{"compound": "BiLuO4", "space_group": "C2/c", "system": "N_O center (3-fold site), 1 in every 16 substituted", "method": "GGA-PBEsol", "calculated HOMO-LUMO energy gap ΔEHL [eV]": 0.119}
{"compound": "Hf2Ni9Y", "space_group": "C2/m", "system": "Hf_Ni⁰ center (site 3 of 3), 36-atom supercell", "method": "rMS-RPBEl", "electronic DOS in a window of about ±0.4 eV centered on the Fermi energy [states/eV per atom]": 0.817}
{"compound": "In2NiPdSr2", "space_group": "Pmn21", "method": "SevenNet-l3i5 (machine-learned potential)", "formation enthalpy [eV/atom]": -0.46}
{"compound": "Pd3Cu4", "space_group": "R-3", "method": "DFT-LDA", "remark": "doubtful: the average over energy may be far from the value at the Fermi level itself, and can even change the other way", "electronic DOS in a window of about ±0.4 eV centered on the Fermi energy [states/eV per atom]": 0.566}
{"compound": "AlTa", "space_group": "P63/mmc", "measured": "AlTa (phase not stated): formation enthalpy -19.2 kcal/mol (298 K)", "method": "r2SCAN meta-GGA", "formation enthalpy [eV/atom]": -0.23}
{"compound": "Ag2LaY (110)", "space_group": "Fm-3m", "system": "slab thickness = 5.2 Å", "method": "GGA-PBEsol", "electronic DOS in a window of about ±0.2 eV centered on the Fermi energy [states/eV per atom]": 1.493}
{"compound": "Cu2La3Ni7", "space_group": "C2/m", "system": "Ag_Ni center (6-fold site), 1 in every 21 substituted", "method": "vdW-DF", "electronic DOS in a window of about ±0.4 eV centered on the Fermi energy [states/eV per atom]": 0.668}
{"compound": "AsB4PSb2", "space_group": "I-42m", "system": "V_Sb⁰ center, 32-atom supercell", "method": "r2SCAN meta-GGA", "net μ_spin per cell [μB]": 0.999, "maximum spin magnetic moment on a single atom [μB]": 0.109}
{"compound": "HfRuSb", "space_group": "F-43m", "method": "PET-OMat-S (machine-learned potential)", "V/N [A^3/atom]": 21.0}
{"compound": "ZrTi2MoN2", "space_group": "P2/m", "system": "B substituting for N (next to 4 Ti and 2 Zr), 1 in 8", "method": "DFT-LDA", "electronic DOS in a window of about ±0.4 eV centered on the Fermi energy [states/eV per atom]": 0.646}
{"compound": "Al2Cu9Ge", "space_group": "P4/mmm", "system": "V_Cu⁰ center (site 1 of 4), 48-atom supercell", "method": "r²SCAN+D3(BJ)", "electronic DOS in a window of about ±0.4 eV centered on the Fermi energy [states/eV per atom]": 0.281}
{"compound": "PdRh2Sn", "space_group": "I4/mmm", "method": "DFT-LDA", "electronic DOS in a window of about ±0.4 eV centered on the Fermi energy [states/eV per atom]": 1.124}
{"compound": "AuPdScZn", "space_group": "F-43m", "system": "Pd_Zn⁰ center, 32-atom cell, chemical potentials of the pure elements", "method": "r2SCAN meta-GGA", "ΔEf [eV]": -0.10}
{"compound": "GaPdZr2", "space_group": "P4/mmm", "method": "v2-sregTM", "remark": "doubtful", "⟨vF⟩ [10⁵ m/s]": 3.764}
{"compound": "CaCu4Zn4", "system": "(101) film, slab thickness of about 11 Å, indexed in the ordered cell, Cu atoms nearest the surface replaced with Mn", "method": "r2SCAN meta-GGA", "calculated bandgap [eV]": 0.00}
{"compound": "AlBN2", "space_group": "P3m1", "system": "neutral B vacancy, 36-atom cell, from the pure elements", "method": "PBEsol+D3(BJ)", "remark": "doubtful: it includes the strain energy of another functional's geometry", "ΔEf [eV]": 6.83}
{"compound": "InGa4BP6", "space_group": "P1", "system": "neutral P vacancy (site 4 of 6), 24-atom cell", "method": "r2SCAN meta-GGA", "remark": "doubtful", "net μ_spin per cell [μB]": 0.444, "maximum spin magnetic moment on a single atom [μB]": 0.044}
{"compound": "ordered Cd0.25Hg0.25Zn0.5S", "space_group": "P-42m", "system": "V_Hg⁰ center, 32-atom supercell", "method": "r2SCAN meta-GGA", "average displacement of first-nearest-neighbor atoms away from the defect site [angstrom]": -0.132, "largest host-atom relaxation distance [angstrom]": 0.212}
{"compound": "Al4In2P5Sb", "space_group": "Cm", "system": "P_Al⁰ center (site 4 of 4), 36-atom supercell", "method": "GW (G0W0@r²SCAN)", "calculated largest Eg near the Fermi energy [eV]": 0.690, "calculated HOMO-LUMO energy gap ΔEHL [eV]": 0.690}
{"compound": "VW2B2", "space_group": "P4/mbm", "system": "Ti substituting for V, 1 in 6", "method": "r²SCAN+SOC", "energy of substitution [eV]": -0.07}
{"compound": "K3NbO2S2 (110)", "space_group": "Fmm2", "system": "slab thickness = 13.7 Å", "method": "HISS", "CBM depth below vacuum [eV]": 1.96}
{"compound": "Cu3P2Y (001)", "space_group": "C2/m", "system": "slab thickness = 12.7 Å", "method": "HSE06 hybrid DFT", "calculated bandgap [eV]": 0.00}
{"compound": "Mg14NiSn", "space_group": "P-6m2", "method": "r2SCAN meta-GGA", "electronic DOS in a window of about ±0.4 eV centered on the Fermi energy [states/eV per atom]": 0.349}
{"compound": "AuMn2N (11-20)", "space_group": "R-3m", "system": "slab thickness = 7.2 Å", "method": "WC", "magnetic moment per atom [μB/atom]": 1.30}